Computed values

When BaFeC3N3 (P63/m) is calculated with r2SCAN+rVV10, the density is 4.01 g/cm³, the energy above competing phases is 203 meV/atom, the cohesive energy is 5.92 eV/atom and the states at Fermi level is 0.05 per eV per atom.
We ran r2SCAN on ThPbF6 (P321) and found that its density is 7.96 g/cm³, its energy above competing phases is 11 meV/atom and its cohesive energy is 5.48 eV/atom.
We ran r2SCAN+rVV10 on K2NiF4-type potassium tetrafluorocobaltate(II) and found that its volume is 15.0 Å³ per atom.
When MnVO3 (P1) is calculated with HSE06, the largest atomic moment is 4.14 μB and the magnetisation is 1.36 T.
We ran r2SCAN on InRh2Sc (Fm-3m) and found that its bulk modulus is 166 GPa.
We ran r2SCAN on EuNi2Si2 (I4/mmm) and found that its formation energy is -0.69 eV per atom.
When Al2Ni3La (P6/mmm) is calculated with r2SCAN, the formation energy is -0.51 eV per atom.
We ran r2SCAN+rVV10 on Y2CuGaTe4 (R3m) and found that its formation energy is -1.05 eV per atom.
We ran HSE06 on IrGa3Se3 (Pmn21) and found that its computed band gap is 1.40 eV.
When Nb3O2 (P4/mmm) is calculated with r2SCAN, the density is 7.10 g/cm³, the cohesive energy is 6.53 eV/atom and the states at Fermi level is 0.581 per eV per atom.
We ran r2SCAN on TlLi3 (Pm-3m) and found that its magnetic moment is 0.00 μB per atom.
We ran r2SCAN+U+rVV10 on ferrous perrhenate (FeRe2O8) (C2/m) (remark: the magnetic order is undecided) and found that its magnetic moment is 0.36 μB per atom.